monoclinic V₆C₅ (C2/m), neutral vacancy on the vanadium sublattice (v_{V}) (site 2 of 2), V-rich limit, 33-atom supercell; DFT-HSE06 (remark: doubtful: it includes the strain energy of another functional's geometry); energy of formation 4.66 eV
Sr3CaO4 (Pm-3m), neutral He interstitial, 32-atom cell, from the pure elements; DFT-HSE06; energy of formation 1.25 eV
trigonal Cd₄Zn₄SSe₇ (P3m1), neutral vacancy on the selenium sublattice (VSe) (site 7 of 7), 48-atom host supercell, chemical potentials taken from the elemental phases; r2SCAN+D3(BJ)-ATM; energy of formation 3.86 eV
MgTe (P42/mnm), neutral Cu interstitial, 32-atom cell, Mg-rich; DFT (LDA) (remark: doubtful: it includes the strain energy of another functional's geometry); energy of formation 2.25 eV
WMo2Ru5 (Fmm2), neutral B interstitial, 32-atom cell, from the pure elements; DFT-PBEsol; energy of formation 0.10 eV
SrCaAl4O8 (Imm2), neutral O vacancy (site 3 of 3), 42-atom cell, from the pure elements; DFT (LDA) (remark: doubtful: it includes the strain energy of another functional's geometry); energy of formation 6.85 eV
TiNbWAl9 (Cm), neutral Al vacancy (next to 8 Al, 3 Nb and 1 Ti), 36-atom cell, from the pure elements; DFT-PBEsol; energy of formation 2.47 eV
monoclinic Ru₃Pt₄NiAl₄ (Cm), neutral antisite platinum on the aluminum sublattice (PtAl) (next to 4 Pt and 3 Ru), 36-atom host supercell, chemical potentials taken from the elemental phases; MACE-MPA-0 (machine-learned potential); energy of formation 1.61 eV
monoclinic In₇GaP₆Sb₂ (Cm), neutral vacancy on the indium sublattice (VIn) (site 2 of 5), 32-atom host supercell, chemical potentials taken from the elemental phases; DFT-HSE06 (remark: doubtful: it includes the strain energy of another functional's geometry); energy of formation 3.27 eV
tetragonal Ba₃InSe₄Cl (I4/mcm), neutral vacancy on the chlorine sublattice (VCl), 36-atom host supercell, chemical potentials taken from the elemental phases; DFT-r2SCAN; energy of formation 4.57 eV
monoclinic TiMo₃Te₈ (Cm), neutral vacancy on the tellurium sublattice (VTe) (site 2 of 4), 24-atom host supercell, chemical potentials taken from the elemental phases; DFT-r2SCAN (remark: doubtful: it includes the strain energy of another functional's geometry); energy of formation 2.95 eV
trigonal In₆Ga₂Te₃Se₅ (P3m1), neutral vacancy on the selenium sublattice (VSe) (site 4 of 5), 48-atom host supercell, chemical potentials taken from the elemental phases; PET-OMat-S+D3(BJ) (machine-learned potential); energy of formation 2.39 eV